Calculated properties

bare RuAl (110) substrate, N atom (bonded to 3 C, and to Ru of the surface) of intact adsorbed NMe3, surface coverage 1.00 nm⁻²
functional: r²SCAN ΔSCF on r²SCAN+rVV10 geometries
remark: not checked against measurements
core-level N 1s binding-energy shift (relative to N bonded to 3 C in gaseous NMe3, after adding the adsorbate-free surface's work function): 0.13 eV
initial-state part of the N 1s shift (relative to N bonded to 3 C in gaseous NMe3, after adding the adsorbate-free surface's work function): 2.69 eV
final-state (screening) part of the N 1s shift (relative to N bonded to 3 C in gaseous NMe3, after adding the adsorbate-free surface's work function): -2.56 eV

beta-silicon nitride, N_Si, charge -3, atom: N with 2 Si at 1.61 Å, 1.9 Å from the defect
functional: HSE06 ΔSCF on r²SCAN geometries
remark: such values missed their lab check
nitrogen 1s core-electron binding energy minus its value at the same site in the defect-free lattice: -4.16 eV
N 1s core-level shift with respect to the site-averaged pristine bulk value: -4.06 eV

SiO2/Si3N4 stack (structure 2), N atom (bonded to 2 Si at 1.62 to 1.63 Å with an angle of 127°; 0.0 Å from the defect's centre; 5.1 Å into the amorphous Si3N4 from the interface) at an N dangling bond (backed by two Si) (charge -1; 5.1 Å into the amorphous Si3N4 from the interface) in a stack
functional: PBEsol ΔSCF on HSE06 geometries
remark: atoms' shifts narrowly missed their lab check; one small model of the interface
ΔBE (N 1s, same atom, with defect minus without): -2.72 eV
N 1s initial-state shift referenced to the same atom without the defect: -2.21 eV
final-state contribution to the N 1s core-level shift relative to the same atom without the defect: -0.51 eV

TiN(001)/m-HfO2(010)/TiN(001) stack with 3.7 extra O atoms per nm², N atom (bonded to 4 Ti at 1.94 to 2.32 Å and 1 La at 2.34 Å; bonded to the added La; in the electrode's outer plane) at La on Ti's site (0.5 Å outside the electrode's outer plane) in a stack
functional: PBEsol ΔSCF on r²SCAN geometries
remark: atoms' shifts narrowly missed their lab check; one small model of the interface
ΔBE (N 1s, same atom, with defect minus without): -0.50 eV
N 1s initial-state shift referenced to the same atom without the defect: -0.54 eV
final-state contribution to the N 1s core-level shift relative to the same atom without the defect: 0.04 eV

amorphous InGaZnO4 with 6.9 OH per nm², N atom (in C11H24N3Zr; bonded to 2 C and Zr, and to Ga of the surface) of reacted ZrCp(NMe2)3 (turned into C11H24N3Zr (with H from the slab, on Ga and O)), coverage 0.86 per nm²
functional: HSE06 ΔSCF on r²SCAN+rVV10 geometries
remark: not checked against measurements; one small patch, and a learned potential made the glass; the surface is metastable, as it has a lower form; other products may be lower
nitrogen 1s binding energy minus that of nitrogen bonded to 2 carbon atoms and one zirconium atom in gaseous ZrCp(NMe2)3: 0.88 eV

bare Mo(110) slab, N atom (bonded to 2 C, and to Mo of the surface) of intact adsorbed pyridine, surface coverage 0.89 nm⁻²
functional: r²SCAN ΔSCF on r²SCAN+rVV10 geometries
remark: not checked against measurements
core-level N 1s binding-energy shift (relative to N bonded to 2 C in gaseous pyridine, after adding the adsorbate-free surface's work function): -1.92 eV
initial-state part of the N 1s shift (relative to N bonded to 2 C in gaseous pyridine, after adding the adsorbate-free surface's work function): 1.39 eV
final-state (screening) part of the N 1s shift (relative to N bonded to 2 C in gaseous pyridine, after adding the adsorbate-free surface's work function): -3.31 eV

bare Ir(111) slab, N atom (in C6H18N3Sn; bonded to 2 C and Sn, and to Ir of the surface; one of 2 alike) of reacted Sn(NMe2)4 (split into C6H18N3Sn (on Ir) and C2H6N (on Ir)), surface coverage 0.98 nm⁻²
functional: r²SCAN ΔSCF on r²SCAN+rVV10 geometries
remark: not checked against measurements; other products may be lower
N 1s core-electron binding energy shift (ΔCEBE) relative to N attached to 2 C and one Sn in gaseous TDMASn, corrected by adding the work function of the surface without adsorbates: 0.72 eV
initial-state ΔBE of N 1s (reference: N bonded to 2 C and Sn in Sn(NMe2)4 vapor, work function of the adsorbate-free surface added): 3.18 eV
final-state (screening) part of the N 1s shift (relative to N bonded to 2 C and Sn in gaseous Sn(NMe2)4, after adding the adsorbate-free surface's work function): -2.46 eV

bare Rh(111) slab, N atom (bonded to 3 Rh of the surface) of adsorbed atomic N, surface coverage 1.01 nm⁻²
functional: PBEsol ΔSCF on r²SCAN+rVV10 geometries
remark: not checked against measurements
N 1s binding energy shift relative to N bonded to 3 H in gas-phase NH3, with the work function of the adsorbate-free surface added: -2.56 eV

hydroxylated monoclinic HfO2(-111), with 2.3 terminal OH and 2.3 bridging OH per nm², N atom (bonded to 3 Si, and to Hf of the surface) of intact adsorbed trisilylamine, coverage 0.76 per nm²
functional: r²SCAN ΔSCF on r²SCAN+rVV10 geometries
remark: not checked against measurements
N 1s binding energy shift relative to N bonded to 3 Si in gas-phase SiH3(NSi2H6): -1.53 eV
N 1s initial-state shift vs. N bound to 3 Si in SiH3(NSi2H6)(g): 0.00 eV
electronic relaxation part of the nitrogen 1s XPS shift, referenced to N attached to 3 Si in SiH3(NSi2H6) vapour: -1.53 eV

amorphous Al2O3 surface at a coverage of 7.2 OH per nm², N atom (bonded to 2 C and Si, and to Al of the surface) of intact adsorbed SiH3(NEt2), surface coverage 0.90 nm⁻²
functional: r²SCAN ΔSCF on r²SCAN+rVV10 geometries
remark: not checked against measurements; one small patch, and a learned potential made the glass; the surface is metastable, as it has a lower form
core-level N 1s binding-energy shift (relative to N bonded to 2 C and Si in gaseous SiH3(NEt2)): 0.84 eV
initial-state part of the N 1s shift (relative to N bonded to 2 C and Si in gaseous SiH3(NEt2)): 1.92 eV
final-state (screening) part of the N 1s shift (relative to N bonded to 2 C and Si in gaseous SiH3(NEt2)): -1.08 eV

a-Al2O3/a-Si3N4 stack, N atom (bonded to 4 Si at 1.82 to 1.94 Å; 4.4 Å into the amorphous Si3N4 from the interface) in a stack
functional: r²SCAN ΔSCF on HSE06 geometries
remark: atoms' shifts narrowly missed their lab check; one small model of the interface
core-level shift (CLS) of N 1s from its mean binding energy at interior sites of the amorphous Si3N4: 0.76 eV

CoSi2(111) without adsorbates, its outer trilayer consisting of one Co plane between two Si planes, N atom (bonded to 2 C and Ta; N-C 1.45 to 1.46 Å, N-Ta 1.98 Å) of intact adsorbed Ta(NMe2)5, surface coverage 0.91 nm⁻²
functional: RPBE ΔSCF on r²SCAN+rVV10 geometries
remark: not checked against measurements; at best metastable, as a reacted form is lower; the hole is probably overscreened in this small cell; a charge-transfer final state, so the main line may lie higher
core-level N 1s binding-energy shift (relative to N bonded to 2 C and Ta in gaseous Ta(NMe2)5, 1.45, 1.45 and 1.98 Å from its heavy neighbours, after adding the adsorbate-free surface's work function): 1.04 eV